{"compound": "unpassivated, adsorbate-free Si(001) surface, 2×1", "system": "reaction SiH2Cl2(g) → SiHCl2* + H* (dissociative adsorption) at neighbouring atoms of two dimers in one row (bare Ge and bare Ge), 2.36 nm² cell", "method": "r2SCAN+rVV10", "ZPE correction to the activation barrier, relative to the adsorbed state [eV]": -0.06, "ΔZPE of the transition state relative to the separated reactants [eV]": -0.05, "ZPE correction to the adsorption energy of the unreacted adsorbed state [eV]": 0.01}
{"compound": "α-cristobalite SiO2(101) with 4.9 single silanols per nm²", "system": "etch step (*O)2SnF2 + HF(g) → (*O)SnF3···*OH (HF adding across the Sn-O back bond; once the site has reacted with 1 HF; Sn in place of the reacting Si atom; the site also has a dative bond to *OH), 1.63 nm² cell", "method": "r2SCAN+rVV10", "zero-point energy correction to the barrier relative to the adsorbed reactant [eV]": -0.08, "ZPE(TS) − ZPE(separated reactants) [eV]": 0.01, "zero-point energy correction to the adsorption energy prior to reaction [eV]": 0.08, "ΔZPE_rxn (separated reactants → product) [eV]": 0.10}
{"compound": "clean Si(111)-2×2 with adatoms", "system": "reaction H2O(g) → OH* + H* (dissociative adsorption; OH goes to the Si adatom and H to the Si rest atom) at an adatom and the nearest rest atom (bare Si and bare Si), 1.54 nm² cell", "method": "r2SCAN+rVV10", "ZPE correction to the activation energy relative to the adsorbed state [eV]": -0.12, "zero-point energy of the transition state relative to that of the isolated reactants [eV]": -0.04, "ZPE correction to the pre-reaction adsorption energy [eV]": 0.07, "zero-point correction to the reaction energy (from the separated reactants to the product) [eV]": 0.02}